HSE06 predicts that Se(Al) in AlAuSe2 (Ibam) (remark: further charges may be stable) has a charge-state transition level (3-/-) referenced to the VBM of 1.44 eV and a charge-state transition level (3-/-) under the CBM of 0.59 eV.